First-principles data

compound; symmetry; system; method; calculated bandgap energy [eV]
Sr8SiGe3O16; P1, No. 1; -; hybrid DFT (HSE06); 5.62
InAu2SbBi2; R3m, No. 160; -; hybrid DFT (HSE06); 0.00
InCu2Pd3(0 1 0) surface; Cmmm, No. 65; film 6.2 angstroms in thickness; DFT (r2SCAN); 0.00
NdAlH6; R-3m; -; v2-sregTM; 0.00
PtMo2C(10-10) surface; P-3m1, No. 164; film 5.0 angstroms in thickness; DFT (PBEsol); 0.00
GaZn3Cu(0 1 0) surface; Cmcm, No. 63; film 11.5 angstroms in thickness; vdW-DF-C09; 0.00
Ti2WSiC4(11-20) surface; P3m1, No. 156; film 8.1 angstroms in thickness; r²SCAN+rVV10+SOC; 0.00
Ga2Zn2Mn3(1 0 0) surface; C2/m, No. 12; film 4.5 angstroms in thickness; hybrid DFT (HSE06); 0.00